DFT results

At the r²SCAN+rVV10//rev-vdW-DF2 level, CH3CCH* → CH3CC* + H* on Rh(111) (remark: not checked against measurements; the slab's lower magnetic state isn't used) shows a reaction energy with each species adsorbed separately of 0.20 eV.

According to rev-vdW-DF2, the reaction Ir(EtCp)* + O* → Ir(cyclo[C(CHCH3)CHCHCHCH])* + OH* on Ir(111) (remark: this method puts whole depositions too far uphill) has a reaction energy with each species adsorbed separately of 0.42 eV.

According to rev-vdW-DF2//r²SCAN+rVV10, the reaction Hf(NEtMe)4 → Hf(NEtMe)3* + NEtMe* (Hf(NEtMe)4 = tetrakis(ethylmethylamido)hafnium) on clean W(110) (supercell area of 1.13 nm²) (remark: not checked against measurements) has a ΔE_r for forming the adsorbed products from the non-interacting reactants, with the surface annealed of -3.34 eV.

At the rev-vdW-DF2//r²SCAN+rVV10 level, the reaction Mo(CO)6 → Mo(CO)5* + CO at a full inhibitor layer of bis(dimethylamino)dimethylsilane (bound by SiMe2(NMe2)2 + H* → SiC4H12N* + C2H7N; 1.8 per nm²), less one molecule per cell, on a-Al2O3 with an OH site density of 7.2 sites/nm² (supercell area of 1.11 nm²) (remark: not checked against measurements; one patch of a glass that a learned potential made; the slab has a lower form) shows an adsorbed-product state energy with respect to the isolated reactants of -0.15 eV and a reaction energy from the separated reactants to the separated products of 0.06 eV.

According to rev-vdW-DF2, the reaction Si3H8* → SiH3SiH2* + SiH3* on Si-terminated tetragonal MoSi2(112) precovered with 12.1 O per nm² (A = 1.24 nm²) (remark: not checked against measurements; the surface itself rearranges; the layer has a lower arrangement that the search missed; may include a further rebuilding of the surface) has a reaction energy with each species adsorbed separately of 0.06 eV.

At the RPBE//rev-vdW-DF2 level, the reaction Ru(C6H6)* + O* → Ru(cyclo[CCHCHCHCHCH])* + OH* on Ru(0001) (remark: this method puts whole depositions too far uphill) shows a reaction energy with each species adsorbed separately of 1.26 eV.

At the rev-vdW-DF2 level, the reaction Ti(CH3CH(CH2)CH3)CpCl2* + H* → TiCpCl2* + CH3CH(CH3)CH3* on Al-terminated γ-TiAl(110) (remark: this method puts whole depositions too far uphill) shows a reaction energy with each species adsorbed separately of -0.86 eV.

At the optB88-vdW//rev-vdW-DF2 level, the reaction Ti(N(CH3)2)2* → Ti(N(CH3)2)* + N(CH3)2* on Al-terminated Al3Ti(110) (remark: this method puts whole depositions too far uphill; the program warned about an electronic state) shows a reaction energy with each species adsorbed separately of 0.61 eV.

According to rev-vdW-DF2//r²SCAN+rVV10, the reaction Ru(chd)(CO)3 → Ru(chd)(CO)2* + CO (Ru(chd)(CO)3 = tricarbonyl(1,3-cyclohexadiene)ruthenium) at a full inhibitor layer of butylphosphonic acid (bound by BuPO3H2 + OH* → PC4H10O3* + H2O; 3.4 per nm²), less one molecule per cell, on a-SiO2 with an OH site density of 4.1 sites/nm² (supercell area of 1.45 nm²) (remark: not checked against measurements; one patch of a glass that a learned potential made; the slab has a lower form) has an adsorbed-product state energy with respect to the isolated reactants of 1.30 eV and a reaction energy from the separated reactants to the separated products of 1.44 eV.

At the HSE06-D3(BJ)//r²SCAN+rVV10 level, the reaction O-H* + Zr(NMe2)4 → O-Zr(NMe2)3* + HNMe2 (Zr(NMe2)4 = tetrakis(dimethylamido)zirconium) at a full inhibitor layer of acetic acid (bound by AcOH + OH* → C2H3O2* + H2O; 4.5 per nm²), less one molecule per cell, on hydroxylated monoclinic ZrO2(-111) with 4.5 bridging OH nm⁻² (supercell area of 1.33 nm²) (remark: not checked against measurements) shows an adsorbed-product state energy with respect to the isolated reactants of -1.65 eV and a reaction energy from the separated reactants to the separated products of -2.09 eV.

At the r²SCAN+rVV10//rev-vdW-DF2 level, surface decomposition of Mo(CH2CHCH2)* to Mo* + CH2CHCH2* over Mo(111) (remark: this method puts whole depositions too far uphill) shows a reaction energy with each species adsorbed separately of 0.36 eV.

At the optB88-vdW//rev-vdW-DF2 level, COOH* → COH* + O* on Cu(111) (remark: not checked against measurements) shows a reaction energy with each species adsorbed separately of 1.38 eV.